BaCdS2 (Pnma) was studied in r²SCAN, where its m*_DOS,e equals 0.33 m₀, its lightest principal electron mass equals 0.28 m₀, its m*e along the heaviest axis equals 0.46 m₀, its splitting between the lowest and next conduction bands at the conduction band minimum equals 0.40 eV, its hole density-of-states effective mass equals 2.73 m₀ and its hole effective mass in the lightest direction equals 0.41 m₀.
Er3CuSiS7 (P63) was studied in r²SCAN, where its optical dielectric constant equals 6.89, its frequency of the lowest-lying optic mode at the zone centre equals 46 cm⁻¹, its highest zone-centre vibrational frequency including the LO shift equals 572 cm⁻¹ and its average frequency of the IR-active modes equals 129 cm⁻¹.